First-principles data

(010)-oriented samarium(III) bromide surface in Cmcm by r2SCAN+rVV10 → E_surf 0.1 J/m²
antifluorite potassium telluride by r2SCAN+rVV10 → formation enthalpy -1.2 eV atom⁻¹
hafnium pentatelluride in Cmcm by r²SCAN → modulus of elasticity in shear 10 GPa, modulus of elasticity in tension 25 GPa
thallium tin sulfide (TlSnS₃) in P1̄, (011̄) face by r²SCAN → E_surf 0.1 J/m²